DFT results

orthorhombic BeZnS₂ in #31, (100) surface, 10.8-Å-thick slab by SCAN -> electron affinity χ 3.0 eV
trigonal ordered Mg₀.₅Zn₀.₅S in #156, (112̄0) surface, 7.8-Å-thick slab by HSE12 -> electron affinity χ 2.8 eV
tetragonal ScAsTe in #129, (100) surface, 3.9-Å-thick slab by HSE -> electron affinity χ 4.8 eV
tetragonal Tl₂ZnF₄ in #139, (100) surface, 10.3-Å-thick slab by DFT-LDA -> electron affinity χ 3.3 eV
orthorhombic ordered Cd₀.₂Zn₀.₈Se₀.₂Te₀.₈ in #44, (100) surface, 4.3-Å-thick slab by rev-vdW-DF2 -> electron affinity χ 3.1 eV
PbGeTeO6 in P312, (11-20) surface, 10.2 Å film by GGA-PBEsol -> electron affinity χ 4.9 eV
hexagonal RbZnP in #194, (112̄0) surface, 8.1-Å-thick slab by optPBE-vdW -> electron affinity χ 2.5 eV
orthorhombic NbCoP in #62, (010) surface, 7.1-Å-thick slab by r2SCAN+rVV10 -> electron affinity χ 4.4 eV
monoclinic ordered PtSe₁.₄Te₀.₆ in #8, sheet, 1-layer slab by HSE06+D3(BJ) (remark: doubtful: this k-mesh is coarse for a metal) -> electron affinity χ 4.5 eV
Ba₂TiSe₄, (100) film, slab thickness of about 7 Å, indexed in the ordered cell, Se atoms nearest the surface replaced with S by HSE -> electron affinity χ 4.0 eV
orthorhombic AgHS in #39, sheet, 1-layer slab by rev-vdW-DF2 -> electron affinity χ 3.4 eV
AuSbS2 in P-1, (100) surface, 10.7 Å film by HSE -> electron affinity χ 4.0 eV
KGdS2 in R-3m, (11-20) surface, 6.1 Å film by HISS -> electron affinity χ 2.1 eV
monoclinic InGaTe₃ in #5, (100) surface, 12.8-Å-thick slab by HISS+SOC -> electron affinity χ 4.4 eV
monoclinic Bi₃AsSe₃ in #11, (010) surface, 4.2-Å-thick slab by HSE12s -> electron affinity χ 4.3 eV
rhombohedral CdS in #160, (112̄0) surface, 6.2-Å-thick slab by DFT-LDA -> electron affinity χ 4.4 eV; vs expt.: CdS (P63mc): electron affinity 4.5 eV (approximate value)
K5H4F in Immm, (100) surface, 7.8 Å film by r2SCAN+rVV10 -> electron affinity χ 0.5 eV
orthorhombic Tl₂HgSe₂ in #55, (010) surface, 22.8-Å-thick slab by r2SCAN+rVV10 -> electron affinity χ 4.6 eV
tetragonal Ca₂B₂SiO₇ in #113, (100) surface, 7.1-Å-thick slab by GGA-PBEsol -> electron affinity χ 1.3 eV
AcAt₃, (0001) film, ca. 12 Å thick, outermost astatine exchanged for chlorine by r²SCAN -> electron affinity χ 2.6 eV
monoclinic Tl₅InS₄ in #12, sheet, 1-layer slab by r2SCAN+rVV10 -> electron affinity χ 3.8 eV
Zr2SeTe3, sheet by HSE -> electron affinity χ 4.9 eV
YInSe3 in P21/m, (100) surface, 13.9 Å film by HSE -> electron affinity χ 3.6 eV
tetragonal Al₂SiSe in #122, (110) surface, 8.0-Å-thick slab by MS-PBEl -> electron affinity χ 4.1 eV
monoclinic Cs₂TlAs in #11, (010) surface, 7.5-Å-thick slab by HSE12s -> electron affinity χ 1.7 eV
Rb2NaP in P63/mmc, (10-10) surface, 4.6 Å film by GGA-PBEsol -> electron affinity χ 1.8 eV
baryte (BaSO₄), (001) surface, 10.7-Å-thick slab by GGA-PBEsol -> electron affinity χ 1.3 eV
monoclinic SrLaCuSe₃ in #11, (010) surface, 4.1-Å-thick slab by SG4 -> electron affinity χ 2.9 eV
trigonal Zn₆S₅Se in #157, (101̄0) surface, 11.4-Å-thick slab by r2SCAN+SOC -> electron affinity χ 3.4 eV
tetragonal ordered In₀.₆Al₀.₄As₀.₂Sb₀.₈ in #119, (100) surface, 4.5-Å-thick slab by WC -> electron affinity χ 4.0 eV
trigonal BaGeOsO₆ in #149, (112̄0) surface, 10.3-Å-thick slab by r2SCAN+rVV10 -> electron affinity χ 4.9 eV
Te2As2S in R-3m, sheet, 1 layer by MS-PBEl -> electron affinity χ 3.8 eV